First-principles data

Task: estimate the r2SCAN meta-GGA result for SrNiGe<sub>2</sub> [Cmcm].
Answer: width of hyperbolic range 0.00 eV and mean interband ε2 from 800 to 2500 nm 24

Q: What does r²SCAN+rVV10 give for Bi<sub>2</sub>MgS<sub>4</sub> [Fd-3m]?
A: The distance to the next valence band is 0.00 eV.